Computed values

r²SCAN predicts that the Er6Cu2Al (013) surface [Immm] has a surface energy σ of 1.30 J/m2.
r2SCAN+rVV10 predicts that the (010) surface of AcNbO4 [P2/c] has a surface energy σ of 0.79 J/m2.